Hf3VTe8 (R-3m), sheet, 2 layers
functional: PBEsol+DMFT
long-time d-shell moment in the paramagnet (maximum over sites): 2.062 Bohr magnetons
largest instantaneous d-shell moment m_inst: 2.565 Bohr magnetons

SrZrTeO6 (P312, No. 149), neutral interstitial Zr (Zr_i), 27-atom host supercell, chemical potentials taken from the elemental phases
functional: SevenNet-l3i5 (machine-learned potential)
energy of formation: -3.88 eV

Sr8Ag (I4/mmm, No. 139), (100) face, 20.5 Å thick film
functional: optB88-vdW
work function: 2.59 eV

SrAuAg (Pnma)
functional: r2SCAN+SOC
remark: doubtful: it includes the strain energy of another functional's geometry
E_f: -0.57 eV/atom